First-principles data

Calculations on an extra Be atom in hydrogenated amorphous silicon carbonitride (SiCN:H) with 39% H (charge 0, mean over cells) with DD-PBE0 on r2SCAN geometries (remark: not checked against measurements; the glass is a bond-switching model; a lower path may be missing) yield an effective migration barrier over 10 Å, measured from the lowest site of 3.82 eV.